First-principles data

| Formula | Symmetry | System | Theory | Remark | Result |
|---|---|---|---|---|---|
| AlV₆Ge(312) | Pm3̄, no. 200 | - | r²SCAN | - | surface energy σ 2.4 J m-2 |
| GeSb₄Se₇ | P3̄m1, no. 164 | - | vdW-DF-cx | - | calculated density 5.99 g/cc; signed distance to the hull of all other phases (positive above) -3 meV/atom; N(E_F) 0.00 per eV per atom |
| VNiLiO₄ | Imma, no. 74 | - | Boltzmann equation in r2SCAN+U | without scattering by spins | κ_lat anisotropy ratio (max/min) at 300 K from BTE calculations using r2SCAN with a Hubbard U correction 1.46; smallest principal value of the lattice thermal conductivity tensor at 300 K from the Boltzmann transport equation with r²SCAN+U 7.22 W/mK; κ_l,avg (300 K, phonon BTE, r2SCAN+U) 8.88 W/mK; orientationally averaged lattice contribution to the thermal conductivity for a crystallite size of 20 nm at 300 K (DFT+U, r2SCAN functional) 3.74 W/mK |
| MnV2O5 | Cmcm | temperature: 300 | HSE | without scattering by spins | κ_L along the highest-κ_L direction (BTE, HSE06, 300 K) 5.98 W/mK; Tr(κ_L)/3 of the isotope-pure crystal at 300 K from the phonon Boltzmann equation with HSE06 4.88 W/mK; κ_L along a at 300 K (HSE06, BTE) 5.98 W/mK; κ_L along b at 300 K (BTE, HSE06) 3.45 W/mK; c-axis κ_l at T = 300 K obtained by solving the BTE at the HSE06 level 5.19 W/mK |
| SrTeO4 | Pbcn | - | HSE | without LO-TO splitting | highest Γ-point phonon frequency 807 1/cm |
| RhTaSi | Pnma, no. 62 | - | r²SCAN | - | net magnetization 0.0 Bohr magnetons per atom |
| FeMnY₂O₆ | P2₁/c, no. 14 | - | r²SCAN | - | net magnetization 0.4 Bohr magnetons per atom |
| Sc₂GeTe₄ | C2/m, no. 12 | - | HSE | - | calculated smallest direct band-gap energy E_g,dir 1.27 eV; calculated E_g^SOC 0.69 eV |
| PbCo₂Zr₂(110) | P4/mbm, no. 127 | - | r²SCAN | - | work function Φ 4.0 eV |
| MnLaSi₂ | Cmcm, no. 63 | - | r²SCAN | - | bulk modulus B 85 GPa |
| LuMgAg | P-62m | (21-30) surface | r²SCAN | - | surface energy σ 1.1 J m-2 |
| In₂Zn₃Te₆ | C2, no. 5 | temperature: 300 | derived from AMSET without the carriers' screening of phonons (r2SCAN's bands fitted to HSE06's, with spin-orbit coupling), and from the phonons' Boltzmann equation (r2SCAN+rVV10) | - | peak p-type ZT at 900 K with the lattice thermal conductivity scaled from 300 K 0.748 |
| Be₄CdTe₅ | I4̄m2, no. 119 | temperature: 300, mass of: Cd, mass: 9.0 | Boltzmann equation in r2SCAN, with Cd's mass set to 9 | - | wave-like tunneling fraction of the lattice thermal conductivity at 300 K from the Boltzmann transport equation in r2SCAN with the mass of one element altered 0.46 %; 4-phonon to total scattering rate ratio τ_4ph⁻¹/τ_tot⁻¹ for heat-carrying modes with one element's mass rescaled (phonon BTE, r2SCAN, 300 K) 8.9 %; mean free path Λ_50 at which the normalized cumulative κ_lat reaches 0.5 (r²SCAN BTE, one element's mass modified, T = 300 K) 80.6 nm; κ_L along a at 300 K (BTE, r2SCAN, one element's mass modified) 26.39 W/mK; κ_l,b (300 K, BTE, r2SCAN, mass substitution on one element) 26.39 W/mK; r²SCAN Boltzmann transport lattice thermal conductivity κ_lat along c at 300 K with an artificial mass for one element 12.61 W/mK |
| sodalite-type Al₆Cd₄O₁₂Te | - | - | r²SCAN | - | bulk modulus B 107 GPa |
| HfZr3O8 | I-42m | - | Boltzmann equation in r2SCAN | - | off-diagonal share of the lattice thermal conductivity at 300 K from r2SCAN Boltzmann transport 23.00 %; κ_L,max/κ_L,min at 300 K (r2SCAN, BTE) 1.25; minimum over directions of the r2SCAN lattice thermal conductivity (LTC) at 300 K 3.03 W/mK; mean relative phonon linewidth at 300 K (BTE, r2SCAN) 6.10 %; lattice thermal conductivity (κ_xx + κ_yy + κ_zz)/3 at 300 K (r2SCAN, BTE) 3.54 W/mK |
| ZrOSe | P213 | - | Boltzmann equation in r2SCAN | - | off-diagonal share of the lattice thermal conductivity at 300 K from r2SCAN Boltzmann transport 2.00 %; κ_L,max/κ_L,min at 300 K (r2SCAN, BTE) 1.00; lattice thermal conductivity along the least conductive direction at 300 K (BTE, r2SCAN) 8.09 W/mK; mean relative phonon linewidth at 300 K (BTE, r2SCAN) 0.70 %; lattice thermal conductivity (κ_xx + κ_yy + κ_zz)/3 at 300 K (r2SCAN, BTE) 8.09 W/mK; average lattice thermal conductivity at 300 K for a grain size of 20 nm (r2SCAN) 2.89 W/mK |